Calculations on WMoSi4 (space group C2/m) with DFT-PBEsol yield a near-Fermi-level density of states (DOS, window half-width ≈ 0.2 eV) of 0.082 states/eV per atom.
Calculations on IrRuCo₂ (space group P4/mmm) (on the lattice of TaRuCo2) with DFT-PBE yield a near-Fermi-level density of states (DOS, window half-width ≈ 0.2 eV) of 1.348 states/eV per atom, a mean Fermi speed of 3.686 10⁵ m/s, a spin polarization ratio near the Fermi energy of -10.04 %, a maximum atom-resolved spin moment of 0.989 μ_B, a ħω_p (directional average) of 6.945 eV and an in-plane Drude plasma frequency of 7.056 eV.
Calculations on Zr₂InS₃ (space group P3̄m1) with DFT-r2SCAN yield a near-Fermi-level density of states (DOS, window half-width ≈ 0.2 eV) of 0.454 states/eV per atom.
With WC, we obtain for Heusler MgNi2In (space group Fm-3m) a near-Fermi-level density of states (DOS, window half-width ≈ 0.2 eV) of 0.586 states/eV per atom and a mean Fermi speed of 5.841 10⁵ m/s.
Calculations on CeLaCo₂Si₂ (space group P4mm) with DFT-PBEsol (remark: doubtful) yield a near-Fermi-level density of states (DOS, window half-width ≈ 0.2 eV) of 1.283 states/eV per atom and a spin polarization ratio near the Fermi energy of 73.09 %.
Calculations on TaMoIrCo₅ (space group Amm2) (+3% biaxial strain in the (001) plane) with DFT-r2SCAN (remark: doubtful) yield a near-Fermi-level density of states (DOS, window half-width ≈ 0.2 eV) of 0.762 states/eV per atom, a spin polarization ratio near the Fermi energy of -25.33 % and a maximum atom-resolved spin moment of 1.379 μ_B.
Calculations on Ga₂NP (space group R3m) (at 9 GPa) with DFT-PBE yield a near-Fermi-level density of states (DOS, window half-width ≈ 0.2 eV) of 0.072 states/eV per atom.
With DFT-PBE, we obtain for Si4GeC3 (space group P-43m) (-2% biaxial strain in the (110) plane) a near-Fermi-level density of states (DOS, window half-width ≈ 0.2 eV) of 0.118 states/eV per atom and an avg. in-plane stress (+ = tension) of -7.378 GPa.
Calculations on MnTe (space group P63/mmc) (at 2 GPa) with DFT-PBE (remark: doubtful) yield a near-Fermi-level density of states (DOS, window half-width ≈ 0.2 eV) of 0.367 states/eV per atom.
With DFT-PBEsol, we obtain for YbTiWO₆ (space group P4mm) (remark: doubtful) a near-Fermi-level density of states (DOS, window half-width ≈ 0.2 eV) of 0.774 states/eV per atom.
With SCAN, we obtain for NbNBr (space group Pmn2₁) a near-Fermi-level density of states (DOS, window half-width ≈ 0.2 eV) of 0.422 states/eV per atom.
With PW91, we obtain for PtNi2Si6 (space group P-3m1) (on the lattice of CoNi2Si6) a near-Fermi-level density of states (DOS, window half-width ≈ 0.2 eV) of 0.263 states/eV per atom.